First-principles data

DFT-r2SCAN predicts that Cs2Mg3AcF12 (space group R-3m) has a formation energy from the elements of -3.55 eV/atom.
DFT-r2SCAN gives LiSrN (space group P42/mmc) an electron effective mass in the ab plane of 0.33 m_e and a me*[001] of 0.22 m_e.
r²SCAN+U gives LiNi(CO3)(SO4) (space group P21) a magnetic moment per atom of 0.00 μ_B/atom.
r²SCAN+rVV10 predicts that LaCuSnTeSe2 (space group Cmcm) has a La 5d orbital occupancy per atom of 1.9, a La 4f orbital occupancy per atom of 0.2, an occupied La 4f band centre relative to the VBM of -1.43 eV, a Cu 3d orbital occupancy per atom of 9.8, an occupied Cu 3d band centre relative to the VBM of -2.15 eV and a Sn 5s orbital occupancy per atom of 1.9.
r²SCAN with spin–orbit coupling gives AcScO2Se (space group P4mm) a spin-splitting energy ΔE (VB) of 0.00 meV and a conduction-band spin splitting of 1 meV.
DFT-r2SCAN gives Ca10(AsO4)6(CO3) (space group P1) a mean Ca Bader volume of 12.2 Å^3, a mean C Bader volume of 2.6 Å^3, a mean As Bader volume of 7.5 Å^3 and a mean O Bader volume of 15.2 Å^3.
DFT-r2SCAN predicts that RaAg6Se4 (space group I4/mmm) has a mean Ag Bader volume of 20.4 Å^3, a mean Ra Bader volume of 31.4 Å^3 and a mean Se Bader volume of 26.7 Å^3.
DFT-r2SCAN predicts that Ba2MgSn (space group Fm-3m) has a D(EF) with spin-orbit interaction of 0.18 per eV per atom.
r²SCAN+rVV10 shifted to the HSE06 gap predicts that C12H13Cl3O (space group P21) has a static refractive index n(0) of 1.73, an optical dielectric constant of 2.98, a refractive index at 589 nm of 1.76, a birefringence in the long-wavelength limit of 0.156, a birefringence Δn at 589 nm of 0.187 and an Abbe no. of 27.
DFT-r2SCAN gives SrAcOsO6 (space group P-31c) an average on-site plus induced spin moment μs per Os of 0.98 Bohr magnetons.
DFT-r2SCAN gives Ca2Ni4AsP3 (space group P-4m2) a L* value of 74, a color coordinate a* of 6, a color parameter b* of 17 and a colour coordinate C* (CIELAB) of 18.
r²SCAN+rVV10 gives K2GeAs2 (space group Ibam) a K 3p orbital occupancy per atom of 6.0, an occupied K 3p band centre relative to the VBM of -14.53 eV, a Ge 4s orbital occupancy per atom of 1.3, an occupied Ge 4s band centre relative to the VBM of -9.05 eV, a Ge 4p orbital occupancy per atom of 2.5 and an As 4s orbital occupancy per atom of 1.7.
DFT-r2SCAN gives HfPd3 (space group Pm-3m) a Hf 5d orbital occupancy per atom of 2.7, an occupied Hf 5d band center relative to the Fermi level of -4.34 eV, a Pd 4d orbital occupancy per atom of 9.2 and an occupied Pd 4d band center relative to the Fermi level of -4.35 eV.
r²SCAN+rVV10 predicts that Ca12Bi4N3Se (space group Im-3m) has a reflectance at 450 nm of 35 %, a reflectance at 550 nm of 33 %, a reflectance at 633 nm of 29 % and a reflectance at 650 nm of 28 %.
DFT-r2SCAN gives Ir-193 Mossbauer data on Co3Ir (space group Pmmn) an isomeric shift of iridium referred to Ir metal of 0.74 mm/s.
DFT-r2SCAN gives Y3CoIn3Si2 (space group P-62m) a main component Vzz of the EFG tensor at Y of 1.43 ×10²¹ V/m², an EFG asymmetry parameter η at the Y site of 0.84, a main component Vzz of the EFG tensor at Co of 5.63 ×10²¹ V/m², an EFG asymmetry parameter η at the Co site of 0.00, a Co quadrupolar coupling magnitude of 57.2 MHz and a max. NQR freq. (Co) of 12.3 MHz.